crystal	symmetry	system	functional	shear modulus G [GPa]	Young's modulus [GPa]	observed
trigonal Y2O2S	-	-	r2SCAN	71	179	-
PbCaLi	P-6m2, No. 187	-	r2SCAN	27	63	-
V2O5	C2/m, No. 12	-	r²SCAN+D4	38	97	-
Zn2CaLi4	R-3m, No. 166	-	r2SCAN	14	36	-
PaVO5	Pbcm	-	r2SCAN	66	174	-
Nb2Cr2C3	R-3m	no spin	r2SCAN	73	201	-
CdLi2GeS4	Pmn2_1, No. 31	-	r2SCAN	18	47	-
ilmenite-type TiCdO3	-	-	r2SCAN	57	153	TiCdO3 (perovskite, Pnma): shear modulus = 98 GPa (isotropic aggregate)
CaMg4Ir	Pmma	-	r2SCAN	25	64	-
CdIn2Pb3	Cmmm	-	r2SCAN	5	15	-
Zr3SiO8	I-42m, No. 121	-	r²SCAN+rVV10	46	129	-
AlHgSbTe	R3m, No. 160	-	r²SCAN+rVV10	22	57	-